r²SCAN+rVV10 run on tungsten disulphide, 2D form, bilayer, parallel stacking, S over W (remark: doubtful) finished: VBM depth below vacuum = 5.47 eV
PBE+D3 run on Zn2AsBr, 2D form, 180°-twisted bilayer, Br-on-As stacking (remark: doubtful) finished: VBM depth below vacuum = 4.09 eV
HSE06@PBE run on ordered In0.5Ga0.5S0.5Se0.5, 2D form, 180°-twisted bilayer, S-on-Se stacking finished: calculated minimum direct band gap = 2.138 eV
PBEsol run on PtTiSi2 [Pmn2_1] finished: mean atomic volume = 15.1 A^3/atom
LDA run on cadmium(II) chloride, 2D form, bilayer, parallel stacking, Cl over Cl finished: VBM depth below vacuum = 7.99 eV
PBE run on WZ aluminium arsenide finished: harmonic average of the effective mass of holes over crystal directions = 0.276 m_0
HSE06@PBE run on WSSe, 2D form (remark: doubtful) finished: VBM depth below vacuum = 5.27 eV
revPBE run on HfSTe [P3m1] finished: D(E) averaged from about 0.4 eV below to about 0.4 eV above E_F = 0.215 states/eV per atom
r2SCAN run on PdNiZn2 [Pmmm] finished: D(E) averaged from about 0.4 eV below to about 0.4 eV above E_F = 0.292 states/eV per atom
PET-OMat-S (machine-learned potential) run on NiWNb2Mo4 [P4/mmm], 1 + 1 superlattice finished: bulk elastic modulus = 216 GPa
B3LYP run on ordered Hf0.5Ti0.5O2 [Pmma], 2:2 superlattice finished: calculated electronic band gap = 3.80 eV; vs observed: Hf0.5Ti0.5O2 (orthorhombic, Pbcn): optical gap = 3.42 eV (nanostructure, nanocrystalline sputtered film, allowed indirect transition, optical transmission)
rev-vdW-DF2 run on molybdenum(IV) telluride, 2D form, bilayer, 0° twist, Te at the hollow site (remark: doubtful) finished: conduction band minimum below the vacuum level = 4.02 eV